* non-crystalline InGaZnO4 formed by cooling at 270 kelvin per picosecond, O atom (bonded to 1 Ga and 2 Zn; 2.51 Å from the defect) at an O vacancy (charge +2; the missing O was bonded to 1 In, 1 Ga and 1 Zn; nearest metals In at 1.9 Å, Zn at 2.0 Å, Ga at 2.5 Å, Ga at 3.1 Å and Ga at 3.3 Å): LAK on r²SCAN geometries (remark: such values missed their lab check; a learned potential made the glass) ¹⁷O quadrupole coupling constant (C_Q) 4.33 MHz